DFT results

At the HSE06@PBE level, the tantalum molybdenum oxide Ta$_2$MoO$_8$ (space group Cmm2) shows a calculated smallest direct gap of 3.235 eV.
At the HSE06 hybrid DFT level, VNb3C2N2 (space group P3m1) shows a calculated energy band gap of 0.00 eV.